Simulation summary

Compound & Space group & Theory & Remark & Energy relative to the P-4m2 structure [meV/atom] \\
\hline
BeZnTe₂ & I4̄2d, #122 & rev-vdW-DF2 & doubtful: it includes the strain energy of another functional's geometry & -13.72 \\
ordered Mg₀.₅Cd₀.₅Se & R3m, #160 & WC & - & 0.27 \\
ordered CdS₀.₅Se₀.₅ & P3m1, #156 & DFT-r2SCAN & - & 0.58 \\
CuPt-type In₀.₅Ga₀.₅P & - & WC & doubtful: it includes the strain energy of another functional's geometry & 8.81 \\
ordered Ga₀.₅Al₀.₅N & I4̄2d, #122 & SCAN & doubtful: it includes the strain energy of another functional's geometry & -3.39 \\
ordered Hf₀.₅Zr₀.₅O₂ & Cmmm, #65 & DFT (LDA) & - & 87.31 \\
GaAlP2 & I-42d & DFT-PBEsol & - & -0.92 \\
ordered Mg₀.₅Cd₀.₅S & P3m1, #156 & RPA@r2SCAN & - & -3.49 \\
ordered Ga₀.₅Al₀.₅Sb & R3m, #160 & DFT (LDA) & - & -2.26 \\